bond cleavage in SiCl₂SiCl₃* to yield SiCl₃* and SiCl₂* on the Si-terminated TiSi(210) slab (bulk cell with b < c < a) by harmonic transition-state theory on rev-vdW-DF2 (remark: this method missed its lab check on barriers; an earlier saddle may be higher) => log10 kf(200 °C) in s⁻¹ 6.8, log10 kf(300 °C) in s⁻¹ 7.8, log10 kf(400 °C) in s⁻¹ 8.5, log10 of the reverse rate coefficient in s⁻¹ per surface site at 300 °C, for unit coverages of the reacting species 2.4
hydrogen interstitial defect in amorphous In-Ga-Sn oxide of metal composition In:Ga:Sn = 4:1:1, charge state -1, H bonded to In (1.75 Å), closest O 2.47 Å away from H by r²SCAN (remark: a learned potential made the glass; this method's wavenumbers just missed their lab check) => wavenumber of the stiffest harmonic H mode 1694 cm^-1, Bader charge of the hydrogen atom -0.37 e
anion-substituted WZ ZnO ([Se] = 2.08% of anions), σ = 0, Zn₄₈O₄₇Se supercell by HSE06 (remark: not checked against measurements) => vL along c at constant D 6.39 km/s
gas-phase dipolar dissociation e⁻ + MoBr(CO)₃ → MoBr(CO)₂⁻ + CO⁺ + e⁻ by PBE0-D3(BJ)//ωB97X-D3(BJ) (remark: not checked against measurements) => thermochemical onset at 0 K 13.48 eV
added Bi atom in a-Ta₂N, optimized from starting points in the largest free-volume pockets, avg. over sites by r²SCAN (remark: a learned potential made the glass) => Bi Bader charge at the local minimum -0.76 e, volume of the Bader basin of Bi at its resting site 24.8 Å3, magnetic moment of Bi at its equilibrium site 0.0 μB, nearest-neighbor distance of Bi in the relaxed structure 2.71 angstrom
initially bare amorphous HfO2, after replacing 5.0 O per nm² by 2 Cl each, reaction O(surface) + Cl2(g) → 2 Cl(surface) + 1/2 O2(g), 1.20 nm² cell by HSE06//r²SCAN+rVV10 (remark: not checked against measurements; a rebuilt layer, which a real surface needn't reach; one patch of a glass that a learned potential made) => average reaction energy from zero to this coverage -0.50 eV
unimolecular gas-phase decomposition of InF₃(C₂H₄) to InF₃ + C₂H₄ by B2GP-PLYP-D3(BJ)//ωB97X-D3(BJ) (remark: not checked against measurements) => D_0 0.79 eV
orthorhombic Pca2_1 ZrO₂ with Al and Ce on 6.25% and 3.12% of the cation sites and compensating V_O on 1.56% of the O sites, stress-free, Zr₂₉Al₂CeO₆₃ SQS supercell, one configuration by PBEsol => mean static relative permittivity at constant strain 28.2, static k value along the long a-axis at fixed strain 22.8, κ along b (static, fixed strain) 29.5, low-frequency dielectric constant along [001], the polar axis, at constant strain 32.2